DFT results

formula, space group, system, method, remark, result
Fe3 Ir8, "C2/m, #12", "(100) slab, 8.1 Å thick film", DFT-PBEsol, -, total magnetic moment per atom 0.74 Bohr magnetons per atom
Ag1 In1 Ti1, "C2/m, #12", -, DFT-PBEsol, -, D(E) averaged from about 0.2 eV below to about 0.2 eV above E_F 0.766 states/eV per atom; spin polarization P close to the Fermi level -13.21 %; maximum site-projected spin moment 0.291 μ_B
As4 Co1 Ir3 Ti4, "P4̄3m, #215", -, DFT-PBEsol, -, polycrystalline longitudinal sound velocity 5.412 km/s; transverse wave speed c_T in a polycrystalline solid 2.756 km/s; elastic-constant Debye temperature T_D 363.2 K
Sc4TiN4, I4/m, "(100) surface, 10.4 Å film", HISS, doubtful: it includes the strain energy of another functional's geometry, surface energy σ 1.97 J/m^2
Ba2 Se8 Ti3, "C2/m, #12", -, DFT-PBEsol, -, lowest zone-center optical phonon frequency (negative if imaginary) -60.71 cm⁻¹
Li2 Na2 O4 Zr1, "C2/m, #12", "point defect V_Li⁰, 27-site supercell, all Δμ = 0 relative to the elemental phases", SCAN+rVV10, doubtful: it includes the strain energy of another functional's geometry, defect formation enthalpy ΔH_f 4.75 eV
Co1 Ni3 Pt4 Se16, "P1, #1", -, rVV10, -, "D(E) averaged from about 0.4 eV below to about 0.4 eV above E_F 0.398 states/eV per atom; energy of mixing ΔE_mix (reference states: CoPtSe₄ and NiPtSe₄, both in space group P1) -3.584 meV per atom"
Ga1 Hf2 Zn3, "Pmm2, #25", -, r²SCAN+SOC, -, D(E) averaged from about 0.4 eV below to about 0.4 eV above E_F 0.405 states/eV per atom
Sn4Si3Ge, P3m1, -, MACE-MPA-0 (machine-learned potential), -, volume 27.7 Å3/atom
Ag14GaSn, Amm2, "neutral Ag vacancy (site 7 of 7), 32-atom cell, from the pure elements", DFT-PBEsol, -, defect formation enthalpy ΔH_f 0.84 eV
Ca1 Ga3 Zn1, "I4̄m2, #119", "point defect V_Ga⁰ (5-fold site), 25-site supercell, all Δμ = 0 relative to the elemental phases", WC, doubtful: it includes the strain energy of another functional's geometry, defect formation enthalpy ΔH_f 1.16 eV
Hf3 N4 Zr2, "C2/m, #12", "(110) slab, 9.0 Å thick film", DFT-r2SCAN, -, E_vac − E_F 3.53 eV
ScFeCo2Sb2, Pmn21, "Cu substituting for Co (next to 1 Fe, 4 Sb and 3 Sc), 1 in 8", DFT-r2SCAN, -, substitution energy -0.12 eV
C4 Nb1 Ta2 Ti1, "I4̄m2, #119", "(100) slab, 8.8 Å thick film", DFT-HSE06, doubtful: it includes the strain energy of another functional's geometry, surface energy σ 1.64 J/m^2
Pd4 Ru1 Sc5, "P4/mmm, #123", -, PET-OMat-S (machine-learned potential), without LO-TO splitting, maximum zone-center phonon frequency (no LO-TO splitting) 298 cm⁻¹
Ge1 Ti1 Zr1, "I4/mmm, #139", -, DFT-HSE06, doubtful: it includes the strain energy of another functional's geometry, formation energy from the elements -0.80 eV/atom
Pt2 S3 Se3 Zr1, "P3m1, #156", "point defect Te_Se (site 2 of 3), 1-in-12 replacement", DFT (LDA), doubtful: it includes the strain energy of another functional's geometry, substitution energy 0.32 eV
As1 Ga1 In4 Sb4, "R3m, #160", -, PET-OMAD-S (machine-learned potential), -, lowest zone-center optical phonon frequency (negative if imaginary) 26.81 cm⁻¹
Ca3 Pt4 Si2, "C2/m, #12", -, SevenNet-0 (machine-learned potential), -, bulk elastic modulus 78 GPa
Cs2WBr6, Fm-3m, "(111) surface, 12.2 Å film", LDA+SOC, doubtful: it includes the strain energy of another functional's geometry, surface energy σ 0.13 J/m^2
LaSc5Zn4, P4/mmm, -, PET-OMAD-S (machine-learned potential), -, volume 20.1 Å3/atom
Cu3 K1 Se2, "C2/m, #12", "point defect Zn_Cu (9-fold site), 1-in-18 replacement", DFT-r2SCAN, -, substitution energy 0.51 eV
C3 Hf4, "R3̄m, #166", "(112̄0) slab, 6.5 Å thick film", DFT-r2SCAN, -, surface energy σ 3.11 J/m^2
Ge3 Si5 Sn8, "Pm, #6", "point defect As_Sn (site 2 of 8), 1-in-16 replacement", DFT-PBEsol, -, D(E) averaged from about 0.4 eV below to about 0.4 eV above E_F 0.186 states/eV per atom